First-principles data

Crystal & Symmetry & Functional & Result \\
\hline
BaSrMnO4 & I4mm & HISS & largest atomic spin magnetic moment 2.781 Bohr magnetons \\
SrCd2Sn2 & P2_1/m, no. 11 & r2SCAN meta-GGA & electronic density of states near the Fermi level (within about 0.2 eV) 0.185 states/eV per atom \\